Crystal, Space group, System, Method, Remark, γ_surf [J/m²]
SnTi2N (11-20) surface, P6_3/mmc, d_slab = 6.3 Å, DFT-LDA, doubtful: it includes the strain energy of another functional's geometry, 1.94
Pb6MgS7 (001) surface, C2/m, d_slab = 9.1 Å, HSEsol, doubtful: it includes the strain energy of another functional's geometry, 0.24
Hf2Zr3N5, I4/mmm, "(001) surface, 11.3 Å film", r²SCAN+SOC, doubtful: it includes the strain energy of another functional's geometry, 1.64
Al4CuNi (10-10) surface, P-3m1, d_slab = 4.9 Å, MS0, doubtful: it includes the strain energy of another functional's geometry, 1.17
Hg3STe2 (100) surface, Imm2, d_slab = 11.2 Å, optPBE-vdW, -, 0.23
Sc2ZrCoCu2Al3, Amm2, "(010) surface, 5.7 Å film", DFT-LDA, doubtful: it includes the strain energy of another functional's geometry, 1.76
InCuMgTe3 (010) surface, Cm, d_slab = 4.4 Å, PET-OMat-S (machine-learned potential), -, 0.24
La2O (110) surface, P4/mmm, d_slab = 7.7 Å, HSE, doubtful: it includes the strain energy of another functional's geometry, 0.62
YSeF, P63/mmc, "(11-20) surface, 3.9 Å film", GGA-PBEsol, -, 0.37
AlIn3N3P (11-20) surface, P3m1, d_slab = 3.5 Å, CHGNet 0.3.0 (machine-learned potential), -, 0.40
SrCuMnTe3, P21/m, "(001) surface, 9.0 Å film", HISS, doubtful: it includes the strain energy of another functional's geometry, 0.23
Au3PdHf2 (110) surface, P4mm, d_slab = 7.4 Å, r²SCAN, -, 1.48